Compound; Symmetry; Theory; Atomic volume [Å3/atom]
ordered Mg0.25Cd0.25Hg0.5Se; Pmm2, no. 25; r2SCAN+D3(BJ); 28.1